Simulation summary

DFT-PBEsol gives KNbSe2 (P6_3/mmc, No. 194) a softest optical mode frequency at q = 0 (negative if unstable) of 39.95 cm^-1, a directionally averaged lattice thermal conductivity κ_L at 300 K of 7.246 W m⁻¹ K⁻¹, a κ_L (⊥ c, 300 K) of 8.756 W m⁻¹ K⁻¹, a c-axis lattice thermal conductivity at 300 K of 4.226 W m⁻¹ K⁻¹ and a κ_l,avg (300 K, no isotope scattering) of 7.466 W m⁻¹ K⁻¹.
DFT-r2SCAN gives MgGeF4 (Amm2, No. 38) a softest optical mode frequency at q = 0 (negative if unstable) of -82.55 cm^-1, a mean electronic dielectric constant ε_∞ of 2.878 and a static refractive index n(0) averaged over directions of 1.696.
DFT-PBEsol gives Ag2HgGeS3Te (Cm) (-1.5% biaxial strain in the (001) plane) a softest optical mode frequency at q = 0 (negative if unstable) of 22.14 cm^-1.
DFT-r2SCAN gives In4Al3P6Bi (Cm, No. 8) a softest optical mode frequency at q = 0 (negative if unstable) of 42.00 cm^-1.
DFT-HSE06 gives Al3Ga2PAs4 (Imm2) a softest optical mode frequency at q = 0 (negative if unstable) of 70.85 cm^-1.
DFT-r2SCAN predicts that V2CN (P-6m2, No. 187) has a softest optical mode frequency at q = 0 (negative if unstable) of 297.8 cm^-1.
DFT-PBEsol predicts that SnS2 (P2_1, No. 4) has a softest optical mode frequency at q = 0 (negative if unstable) of 32.19 cm^-1.
DFT-HSE06 predicts that RbCsCd2As2 (P-3m1, No. 164) has a softest optical mode frequency at q = 0 (negative if unstable) of 35.95 cm^-1.